First-principles data

With BEEF-vdW, we obtain for a neutral Mn-on-Co antisite in MnCoB2 (Pmc21) (32-atom cell) a density of electronic states g(E) within roughly 0.4 eV on either side of the Fermi level of 0.644 states/eV per atom, a spin polarization near the Fermi level of -31.10 %, a total spin moment per cell of 18.43 μB and a largest local spin magnetic moment μ_spin of 1.937 μB.
With r2SCAN, we obtain for the point defect V(Mo) (q = 0) (14-fold site) in Mo2N (dimolybdenum nitride) (Pmmn, orthorhombic) (supercell of 24 atoms) a density of electronic states g(E) within roughly 0.4 eV on either side of the Fermi level of 0.482 states/eV per atom.
Calculations on the point defect Cr(Mo) in TaWMo2Se8 (P-6m2, hexagonal) (1/6 substitution) with PBEsol yield a density of electronic states g(E) within roughly 0.4 eV on either side of the Fermi level of 0.215 states/eV per atom.
With MS-B86bl, we obtain for the point defect V(Ge) (q = 0) (next to 8 Ge, 2 Nb, 1 Si and 3 Ti) in Ti3NbGe5Si3 (P2, monoclinic) (supercell of 36 atoms) a density of electronic states g(E) within roughly 0.4 eV on either side of the Fermi level of 0.403 states/eV per atom.
Calculations on Sr substituting for Zr in Co2ZrSi2 (I4/mmm) (1 in 5) with HSE06 yield a density of electronic states g(E) within roughly 0.4 eV on either side of the Fermi level of 0.279 states/eV per atom.
With r2SCAN+SOC, we obtain for the point defect Sn(Ge) in Si7C5Ge2 (Imm2, orthorhombic) (1/4 substitution) a density of electronic states g(E) within roughly 0.4 eV on either side of the Fermi level of 0.135 states/eV per atom.
With LDA, we obtain for Hf substituting for Ta in 2H-TaS2 (P63/mmc) (12.5% Hf) (remark: doubtful: the cells may differ in a second way, such as a distortion that only some of them made, so their differences needn't come from the stated change) a density of electronic states g(E) within roughly 0.4 eV on either side of the Fermi level of 0.592 states/eV per atom.
Calculations on a neutral Ba vacancy in BaPdAgSb2 (P4/nmm) (30-atom cell) with r2SCAN+SOC yield a density of electronic states g(E) within roughly 0.4 eV on either side of the Fermi level of 0.409 states/eV per atom.